DFT results

* CH$_3$F on the (0001) surface of ruthenium: rev-vdW-DF2 ΔZPVE on adsorption 0.02 eV, net Bader charge of the adsorbate -0.03 e, work function shift on adsorption at 1 adsorbate per 1.02 nm² -0.66 eV, highest unscaled harmonic adsorbate frequency ω$_{max}$ 3057 cm^-1
* adsorbed Ti(CH$_3$)Cl$_3$ on Si-terminated C54-TiSi$_2$(111): rev-vdW-DF2 (remark: some starts fell apart, so it may be short-lived) ΔZPVE on adsorption 0.06 eV, net Bader charge of the adsorbate -0.90 e, work function shift on adsorption at 1 adsorbate per 1.36 nm² 0.26 eV, highest unscaled harmonic adsorbate frequency ω$_{max}$ 3028 cm^-1